Calculated properties

r2SCAN ΔSCF run on TiN(001)/a-Al2O3/TiN(001) stack, Ti atom (bonded to 6 N at 2.09 to 2.12 Å; 4.2 Å into the electrode from the electrode's outer plane) in a stack (remark: atoms' shifts narrowly missed their lab check; one small model of the interface; the stack has a lower, rebuilt form) finished: core-level Ti 2p3/2 binding energy (from the Fermi level, calibrated to one measured line) = 455.18 eV, core-level Ti 2p binding-energy shift (relative to the mean line inside the electrode) = 0.00 eV
RPBE on r2SCAN geometries run on Si3N4, recoiling N atom, β-Si3N4 structure, off the threefold axes, bonded to 3 Si, 182-atom cell at 0 K, kicked along [-0.28 -0.4 0.68 1], 27° from pointing at a bonded neighbour, on a line that passes 0.5 Å from the N atom 2.8 Å ahead, one trajectory after a recoil of 27.1 eV (remark: not checked against measurements) finished: energy stored in the relaxed damage = 9.45 eV
r2SCAN+rVV10//rev-vdW-DF2 run on AlH2(N(CH3)3)* → AlH(N(CH3)3)* + H* on Al-terminated Al3Ta(110) (remark: this method puts whole depositions too far uphill) finished: reaction energy (each species adsorbed separately) = 0.71 eV
transition-state theory on r2SCAN+rVV10 with PBEsol's prefactor run on single Cu adatom on one pseudomorphic layer of Ni grown on Ru(0001) (remark: not checked against measurements; the added element's arrangement is assumed; the prefactor is assumed, and may be tenfold off) finished: rate per path of exchange with a surface atom (25 °C) = 860 s⁻¹, rate per path of exchange with a surface atom (100 °C) = 66000 s⁻¹, rate per path of exchange with a surface atom (250 °C) = 9.3e+06 s⁻¹, rate per path of exchange with a surface atom (400 °C) = 1.5e+08 s⁻¹
ωB97M-V/SMD//B3LYP-D4 run on first transition state in the aqueous oxidation of the Si-Ge bond of SiH2(OH)-Ge(GeH3)3 (a cluster model of SiGe) by peracetic acid, 3 further explicit waters, etchant at 1 mol/L, multistep oxidation; at this point: Si-O forms and H transfer finished: Si-Ge Wiberg bond order (bond to the leaving group) = 0.90, intrinsic atomic orbital charge on the central Si = 0.92 e, intrinsic atomic orbital charge on the leaving Ge = -0.19 e, Si-O Wiberg bond order (forming bond) = 0.30
B2GP-PLYP-D3(BJ)//ωB97X-D3(BJ) run on the gas-phase dissociative electron attachment e⁻ + EtCOOH → C2H5⁻ + HOCO, parent molecule: propionic acid (remark: not checked against measurements) finished: thermochemical threshold energy at 0 K = 4.26 eV
r2SCAN+rVV10//rev-vdW-DF2 run on elementary step CH3N* → CH3* + N* at the Co/Si-terminated (110) surface of CoSi2 (remark: the same calculation in rev-vdW-DF2 missed its lab check) finished: activation barrier from the adsorbed reactant = 2.53 eV
PBE0-D3(BJ)/SMD//B3LYP-D4 run on breaking of the Si-O bond in a cluster model of SiO2, Si(OH)3-OSi(OH)3, on reaction with OH⁻ in the aqueous phase, 4 further explicit waters, etchant at 1 mol/L, associative path (remark: this method missed its lab check; the change with temperature is unreliable) finished: log10 of the Eyring rate per bond in s⁻¹ (80 °C, 1 mol/L of etchant) = 2.7
r2SCAN+rVV10 + spin-orbit coupling run on cross-layer N_SV_S complex in suspended monolayer 2H-WS2 (remark: such values missed their lab check) finished: transition level above valence band (+1/0) = 0.40 eV, transition level below conduction band (+1/0) = 1.31 eV, transition level relative to the vacuum level (+1/0) = -5.32 eV, transition level above valence band (0/-1) = 1.25 eV, transition level below conduction band (0/-1) = 0.46 eV, transition level relative to the vacuum level (0/-1) = -4.47 eV
B2GP-PLYP-D3(BJ)//ωB97X-D3(BJ) run on gaseous RuO4, name: ruthenium tetroxide (remark: not checked against measurements) finished: vertical electron affinity = 1.71 eV, adiabatic electron affinity = 2.46 eV
RPBE//rev-vdW-DF2 run on CH2C(O)CHCC adsorbed on the Co (0001) facet (remark: the same calculation in rev-vdW-DF2 missed its lab check) finished: formation energy (against CH4(g), H2O(g) and H2(g)) = 8.32 eV
HSE06 on r2SCAN geometries run on amorphous In-Ga-Zn oxide (In:Ga:Zn = 1:1:2), O atom (bonded to 1 Ga and 2 Zn; 3.84 Å from the defect) at an O vacancy (charge 0; the missing O was bonded to 2 In and 2 Zn; nearest metals Zn at 1.7 Å, In at 1.7 Å, In at 2.3 Å, Zn at 3.0 Å and Ga at 3.5 Å) (remark: such values missed their lab check; a learned potential made the glass; the structure isn't a minimum in HSE06) finished: quadrupole coupling C_Q of ¹⁷O = 4.52 MHz